## NH2/NH-terminated amorphous Si3N4 (4.3 NH2/nm², 4.3 NH/nm²), MoCl5 adsorbed on a full inhibitor layer of pivalic acid (bound by tBuCOOH + NH2* → C5H9O2* + NH3; 3.4 per nm²), less one molecule per cell,, 1.16 nm² surface unit cell
transition-state theory on HSE06-D3(BJ)//r²SCAN+rVV10 results
remark: not checked against measurements; one patch of a glass that a learned potential made; the slab has a lower form; with estimated vibrations
Arrhenius Ea for molecular desorption at 400 °C: 1.15 eV
log10 of the molecular desorption rate constant in s⁻¹ at 250 °C: 8.0
log10 of the molecular desorption rate constant in s⁻¹ at 400 °C: 10.5
log10 of the molecular desorption rate constant in s⁻¹ at 550 °C: 12.0

## bare W(110) slab, bis(cyclopentadienyl)dimethylhafnium adsorbed on a full inhibitor layer of 3-hexyne (bound by hexyne → C6H9* + ½ H2; 3.4 per nm²), less one molecule per cell,, 1.48 nm² surface unit cell
transition-state theory on optB88-vdW//r²SCAN+rVV10 results
remark: not checked against measurements; with estimated vibrations
Arrhenius Ea for molecular desorption at 250 °C: 0.83 eV
log10 of the molecular desorption rate constant in s⁻¹ at 150 °C: 7.9
log10 of the molecular desorption rate constant in s⁻¹ at 250 °C: 9.8
log10 of the molecular desorption rate constant in s⁻¹ at 350 °C: 11.1

## bare Ru(0001) slab, bis(ethylcyclopentadienyl)ruthenium adsorbed on a full inhibitor layer of 3-hexyne (bound by hexyne → C6H9* + ½ H2; 3.2 per nm²), 1.57 nm² surface unit cell
transition-state theory on rev-vdW-DF2//r²SCAN+rVV10 results
remark: not checked against measurements; with estimated vibrations
Arrhenius Ea for molecular desorption at 250 °C: 0.55 eV
log10 of the molecular desorption rate constant in s⁻¹ at 150 °C: 11.7
log10 of the molecular desorption rate constant in s⁻¹ at 250 °C: 12.9

## a-Al2O3 with a surface OH coverage of 7.2 per nm², MoO2Cl2 adsorbed on a full inhibitor layer of 1,2-ethanedithiol (bound by ethanedithiol + OH* → C2H5S2* + H2O; 2.7 per nm²), less one molecule per cell,, 1.11 nm² surface unit cell
transition-state theory on HSE06-D3(BJ)//r²SCAN+rVV10 results
remark: not checked against measurements; one patch of a glass that a learned potential made; the slab has a lower form; with estimated vibrations
Arrhenius Ea for molecular desorption at 400 °C: 1.63 eV
log10 of the molecular desorption rate constant in s⁻¹ at 250 °C: 3.1
log10 of the molecular desorption rate constant in s⁻¹ at 400 °C: 6.6
log10 of the molecular desorption rate constant in s⁻¹ at 550 °C: 8.8

## Cu2O(100) with 5.6×10¹⁴ cm⁻² bridging OH (copper native oxide model), H2O adsorbed on a full inhibitor layer of bis(dimethylamino)dimethylsilane (bound by SiMe2(NMe2)2 + H* → SiC4H12N* + C2H7N; 1.4 per nm²), 1.43 nm² surface unit cell
transition-state theory on optB88-vdW//r²SCAN+rVV10 results
remark: r2SCAN+rVV10 missed its lab check on layers' densities and losses
Arrhenius Ea for molecular desorption at 250 °C: 0.48 eV
log10 of the molecular desorption rate constant in s⁻¹ at 150 °C: 10.4
log10 of the molecular desorption rate constant in s⁻¹ at 250 °C: 11.5
log10 of the molecular desorption rate constant in s⁻¹ at 350 °C: 12.2
log10 of the molecular desorption rate constant in s⁻¹ at 450 °C: 12.7

## Si(100)-(2×1) with two H per dimer, one on each dimer atom, MoCl5 adsorbed on a full inhibitor layer of butylphosphonic acid (bound by BuPO3H2 + H* → PC4H10O3* + H2; 5.1 per nm²), less one molecule per cell,, 1.18 nm² surface unit cell
transition-state theory on r²SCAN+rVV10 results
remark: not checked against measurements; with estimated vibrations
Arrhenius Ea for molecular desorption at 400 °C: 0.53 eV
log10 of the attempt frequency for molecular desorption in s⁻¹ at 400 °C: 16.5
log10 of the molecular desorption rate constant in s⁻¹ at 250 °C: 11.4
log10 of the molecular desorption rate constant in s⁻¹ at 400 °C: 12.5

## a-SiO2 with a surface OH coverage of 4.1 per nm², MoCl5 adsorbed on a full inhibitor layer of bis(dimethylamino)dimethylsilane (bound by SiMe2(NMe2)2 + H* → SiC4H12N* + C2H7N; 2.1 per nm²), less one molecule per cell,, 1.45 nm² surface unit cell
transition-state theory on rev-vdW-DF2//r²SCAN+rVV10 results
remark: not checked against measurements; a better pose may have been missed; one patch of a glass that a learned potential made; the reference layer relaxed to a lower form; the slab has a lower form; with estimated vibrations
Arrhenius Ea for molecular desorption at 400 °C: 0.64 eV
log10 of the molecular desorption rate constant in s⁻¹ at 250 °C: 11.3
log10 of the molecular desorption rate constant in s⁻¹ at 400 °C: 12.8

## clean TiN(100), MoOCl4 adsorbed on a full inhibitor layer of acetic acid (bound by AcOH → C2H3O2* + ½ H2; 5.6 per nm²), 1.78 nm² surface unit cell
transition-state theory on rev-vdW-DF2//r²SCAN+rVV10 results
remark: not checked against measurements; each molecule is taken to wait as the bound ion; the adsorbed precursor is ionized, so this holds only at about one per cell; with estimated vibrations
Arrhenius Ea for molecular desorption at 400 °C: 1.57 eV
log10 of the molecular desorption rate constant in s⁻¹ at 250 °C: 1.4
log10 of the molecular desorption rate constant in s⁻¹ at 400 °C: 4.8
log10 of the molecular desorption rate constant in s⁻¹ at 550 °C: 6.9

## hydroxylated monoclinic ZrO2(-111), with 4.5 bridging OH per nm², HfCl4 adsorbed on a full inhibitor layer of butanethiol (bound by BuSH + OH* → C4H9S* + H2O; 3.0 per nm²), less one molecule per cell,, 1.33 nm² cell
transition-state theory on rev-vdW-DF2//r²SCAN+rVV10 results
remark: not checked against measurements; with estimated vibrations
Arrhenius Ea for molecular desorption at 250 °C: 2.25 eV
log10 of the molecular desorption rate constant in s⁻¹ at 150 °C: -9.5
log10 of the molecular desorption rate constant in s⁻¹ at 250 °C: -4.3
log10 of the molecular desorption rate constant in s⁻¹ at 350 °C: -0.9

## amorphous HfO2 with 6.7 OH per nm², tricarbonyl(2,3-dimethylbutadiene)ruthenium adsorbed, 1.19 nm² cell
transition-state theory on optB88-vdW//r²SCAN+rVV10 results
remark: not checked against measurements; one patch of a glass that a learned potential made
Arrhenius Ea for molecular desorption at 250 °C: 1.08 eV
log10 of the molecular desorption rate constant in s⁻¹ at 150 °C: 5.4
log10 of the molecular desorption rate constant in s⁻¹ at 250 °C: 7.9
log10 of the molecular desorption rate constant in s⁻¹ at 350 °C: 9.6
log10 of the molecular desorption rate constant in s⁻¹ at 450 °C: 10.7

## disordered RuO2 layer on Ru(0001), with 3.8 OH per nm² (a model of ruthenium's native oxide), tetrakis(dimethylamido)hafnium adsorbed on a full inhibitor layer of (dimethylamino)trimethylsilane (bound by SiMe3(NMe2) + H* → SiC3H9* + C2H7N; 2.5 per nm²), less one molecule per cell,, 1.57 nm² cell
transition-state theory on optB88-vdW//r²SCAN+rVV10 results
remark: not checked against measurements; its electronic state is in doubt; one patch of a glass that a learned potential made; with estimated vibrations
Arrhenius Ea for molecular desorption at 250 °C: 1.14 eV
log10 of the molecular desorption rate constant in s⁻¹ at 150 °C: 5.5
log10 of the molecular desorption rate constant in s⁻¹ at 250 °C: 8.1
log10 of the molecular desorption rate constant in s⁻¹ at 350 °C: 9.9

## bare Mo(110) slab, bis(cyclopentadienyl)dihydridomolybdenum adsorbed on a full inhibitor layer of (dimethylamino)trimethylsilane (bound by SiMe3(NMe2) → SiC5H14N* + ½ H2; 2.0 per nm²), 1.54 nm² surface unit cell
transition-state theory on rev-vdW-DF2//r²SCAN+rVV10 results
remark: not checked against measurements; it binds more strongly between the inhibitors; rates may be too high at low temperature; with estimated vibrations
Arrhenius Ea for molecular desorption at 250 °C: 0.45 eV
log10 of the molecular desorption rate constant in s⁻¹ at 150 °C: 11.6
log10 of the molecular desorption rate constant in s⁻¹ at 250 °C: 12.7